Computed values

Task: estimate the PBEsol on HSE06 geometries result for Mg on Hf's site next to Si on Hf's site in HfO2 (space group Pca21) (charge -3, spin 1/2, about C1 symmetry, nucleus: O with 1 Si at 1.70 Å and 2 Hf at 2.08 to 2.23 Å, 1.7 Å from the atom with the most spin) (remark: the electron may be partly the host's own).
Answer: ¹⁷O isotropic hyperfine coupling constant -42.5 MHz, axial component of the ¹⁷O hyperfine tensor, (A∥ − A$_{iso}$)/2 -6.37 MHz and Voronoi spin population of the atom 0.043 electrons

Q: What does PBEsol ΔSCF on r2SCAN+rVV10 geometries give for a Si atom (in a molecule with no bond to the surface; bonded to 4 O) of intact adsorbed Si(OEt)4 on (101) surface of α-cristobalite SiO$_{2}$ bearing 2.4 trimethylsiloxy and 2.4 OH groups per square nanometer (areal coverage of 0.61 per square nanometer) (remark: not checked against measurements; one of several forms of this termination)?
A: The core-level Si 2p3/2 binding-energy shift (relative to Si bonded to 4 O in gaseous Si(OEt)4) is -0.25 eV.

Task: estimate the HSE06 result for an O atom (bonded to 2 Si at 1.63 to 1.65 Å with an angle of 123°; 3.4 Å from the defect's centre; 0.3 Å into the amorphous SiO2 from the interface) at interstitial H (charge 0; spin moment 1 μB; 0.1 Å into the 4H-SiC from the interface) in a stack of SiO2 on 4H-SiC(1-100) (remark: one small model of the interface).
Answer: IAO atomic charge of oxygen in the electronic ground state -0.88 e

Task: estimate the B2GP-PLYP-D3(BJ)//ωB97X-D3(BJ) result for the gas-phase ion-pair formation e⁻ + W(C2Me2)(CO)5 → W(C2Me2)(CO)4⁻ + CO⁺ + e⁻ (C2Me2: 2-butyne) (remark: not checked against measurements).
Answer: minimum energy thermochemically required for the reaction at 0 K 14.08 eV

Task: estimate the rev-vdW-DF2 result for CH$_{3}$O* on Cl-precovered Mo(321), 7.2 Cl nm⁻² (simulation cell of 1.11 nm² in the surface plane).
Answer: minimum adsorbate–surface O–Mo distance 2.04 Å, adsorbate C–H bond length 1.10 Å and adsorbate C–O bond length 1.43 Å

Q: What does rev-vdW-DF2 give for an ordered monolayer of the phosphonic acid C12H11O3P (R-PO(OH)2 → RPO3H* + ½ H2, R = biphenyl-4-yl) on (0001) face of bare cobalt (remark: this kind of calculation missed its lab check)?
A: The coverage Γ of lowest E per molecule (tested at 3.17, 3.81 and 4.76) is 3.17 molecules/nm².

Task: estimate the r2SCAN+rVV10 result for the reaction Si-H + NH3 → Si-NH2 + H2 of one molecule with one Si-H bond in a-Si:H supercell of composition H$_{12}$Si$_{108}$ (hydrogen atomic fraction 10%) (single Si–H bond (1.5 Å) chosen for a low TS energy, attacked Si with neighbours H at 1.50, Si at 2.35, Si at 2.36, Si at 2.38 Å, leaving H with 1 Si neighbours) (remark: a learned potential made the glass; other bonds change too; some cells of the glass have a lower form).
Answer: ZPVE contribution to the reactant-complex energy (w.r.t. the infinitely separated molecule and glass) 0.12 eV

Task: estimate the PBEsol result for W grain-boundary diffusion in the Σ = 11 (113)[1$\bar{1}$0] symmetric tilt GB of FCC Rh (remark: the same calculation in r2SCAN missed its lab check).
Answer: Q = E$_{f}$ + E$_{m}$ along [1$\bar{1}$0] (E$_{f}$ = 0 if no defect must form) 2.84 eV, Q = E$_{f}$ + E$_{m}$ along [33$\bar{2}$] (E$_{f}$ = 0 if no defect must form) 3.89 eV, change in diffusion activation energy from bulk to boundary (direction of lowest activation energy) -1.60 eV and minimum Q$_{gb}$ plus segregation energy, relative to lattice diffusion -1.61 eV

Task: estimate the HSE06 ΔSCF on r2SCAN geometries result for a N-site vacancy neighboring Al replacing B in h-BN (space group #194) (at the measured lattice, charge +1, atom: N with 2 B at 1.40 to 1.43 Å and 1 Al at 1.77 Å, 1.8 Å from the defect) (remark: such values missed their lab check).
Answer: N 1s core-level shift (CLS) referenced to the ideal bulk crystal -0.36 eV

Task: estimate the ωB97M-V/SMD//B3LYP-D4 result for HF-mediated Si–O bond scission in aqueous SiF$_{3}$-OZr(OH)$_{3}$ (a molecular model of zirconium silicate) (associative attack at 1 molar etchant, with 3 more water molecules included explicitly) (remark: this method missed its lab check; the metal has fewer neighbors than in many solids, so may react far more easily than its film; the metal may hold too few waters; forms with a further bridge, which can be much lower, were left out).
Answer: Gibbs free energy barrier at 25 °C (largest rise from the reactants or any preceding minimum) 44.6 kJ/mol and decadic logarithm of the Eyring–Polanyi rate per bond in s⁻¹ at 25 °C with etchant at 1 mol dm⁻³ 5.0

Q: What does ωB97X-D3(BJ) give for the gas-phase ligand exchange RuCl2(CO)3 + Al(CH3)3 → Ru(CH3)Cl(CO)3 + Al(CH3)2Cl?
A: The 298 K reaction entropy at 1 bar is 5.0 J/(mol K) and the change in zero-point energy on reaction is 5.3 kJ/mol.

Task: estimate the PBEsol result for a single Ru adatom on a single pseudomorphic layer of Zn on Cu(100) (remark: not checked against measurements; the adatom is metastable, as it's lower once it enters or rearranges the surface; the adatom is partly embedded, or the surface buckles under it; probably depends on the cell's size; functionals disagree on its spin; the added element's arrangement is assumed).
Answer: barrier for replacement of a surface-layer atom by the adatom (exchange process) 0.495 eV